r2SCAN+D3(BJ) predicts that Hf2Sn2S5Se3 (No. 6) has a formation energy from the elements of -1.13 eV per atom.